r2SCAN+rVV10 predicts that WC-type NbN [P-6m2] (partner: Zn(0001), face: (0 0 1)) has a work of adhesion to Zn(0001) by r2SCAN+rVV10 of 3.51 J/m² and a wetting ratio with Zn(0001) by r2SCAN+rVV10 of 2.95.